| Formula | Symmetry | Theory | Transverse acoustic velocity v_T in polycrystalline form [km s⁻¹] | Elastic-constant Debye temperature T_D [K] |
|---|---|---|---|---|
| Rh2Co2NiPtAl6 | Imm2 | PET-OMat-S (machine-learned potential) | 2.380 | 340.9 |
| Na2BiSbO6 | R3 | PBE | 2.338 | 319.8 |
| strontium hafnium niobium oxide (Sr2HfNbO6) | P2_1/c | SevenNet-0 (machine-learned potential) | 2.955 | 412.1 |
| Sn2Si2SSe7 | P1 | PET-MAD-S 1.6 (machine-learned potential) | 1.756 | 189.6 |
| TiNbAl6 intermetallic | Cmmm | PET-OMAD-S (machine-learned potential) | 4.673 | 612.9 |
| tin tungsten oxide (Sn3WO8) | Immm | PBEsol | 3.283 | 472.5 |
| magnesium cadmium gallium oxide (MgCdGa4O8) | F-43m | GFN1-xTB (tight binding) | 2.362 | 349.5 |
| Sb3AlGa2P2As4 | Cm | MACE-MPA-0 (machine-learned potential) | 2.049 | 234.6 |
| aluminum gallium fluoride (Al3GaF12) | Im-3m | PET-MAD-S 1.6 (machine-learned potential) | 4.777 | 689.1 |
| W3SiC4 | P-43m | PET-OMat-S (machine-learned potential) | 2.070 | 301.5 |
| gallium scandium aluminum phosphide (Ga4Sc3AlP8) | Fmm2 | PET-MAD-S 1.6 (machine-learned potential) | 2.693 | 320.1 |
| Ca12N4AsP3 | Pm | PET-MAD-S 1.6 (machine-learned potential) | 3.881 | 464.5 |
| Sn3Si2Ge | I-4m2 | PET-OMAD-S (machine-learned potential) | 2.267 | 250.7 |
| Mg2SiGeAs4 | I-4 | r²SCAN | 2.825 | 325.3 |
| Zn3Cd5S4Se2Te2 | Cm | Stillinger-Weber (force field) | 2.510 | 282.0 |
| Zn2SiGeAs4 | I-4 | PET-OMAD-S+D3(BJ) (machine-learned potential) | 2.797 | 334.7 |
| Hf3Zr5C2N6 | Pm | PET-OMAD-S (machine-learned potential) | 3.893 | 563.9 |
| Mg4SnSiO8 | F-43m | r²SCAN | 4.560 | 694.1 |
| Cd4Mg3ZnSe3Te5 | Pm | PET-OMat-S (machine-learned potential) | 1.740 | 182.9 |
| magnesium cadmium zinc oxide (MgCdZn6O8) | Cm | SevenNet-0 (machine-learned potential) | 2.626 | 375.6 |
| cadmium mercury zinc telluride (Cd3HgZn2Te6) | P1 | Stillinger-Weber (force field) | 1.756 | 184.4 |
| Cd3Zn2Se4Te | Cm | PBE | 1.839 | 201.3 |
| Ba3Sr | Fm-3m | revPBE | 1.989 | 170.0 |
| Cu2AgTeS3Cl | Cm | PET-OMat-S+D3(BJ) (machine-learned potential) | 1.940 | 236.3 |
| scandium indium aluminum nitride (ScInAl4N6) | Cm | PET-OMAD-S+D3(BJ) (machine-learned potential) | 4.402 | 647.8 |
| IrRh2Al3 intermetallic | P-3m1 | MACE-MPA-0 (machine-learned potential) | 3.283 | 457.4 |
| NiRhCuAl intermetallic | Pmm2 | PBEsol | 2.817 | 409.1 |
| hafnium zirconium titanium silicide (HfZrTi2Si8) | Cm | MACE-MPA-0 (machine-learned potential) | 4.396 | 582.2 |
| In3AsP2 | Cc | PBEsol | 2.446 | 273.4 |
| BaPbAlTaO6 | F-43m | revPBE | 3.211 | 453.5 |
| Al4PAs3 | Pmm2 | GFN1-xTB (tight binding) | 2.950 | 352.9 |
| TiGe2O6 | C2 | SevenNet-l3i5+D3(BJ) (machine-learned potential) | 2.120 | 281.9 |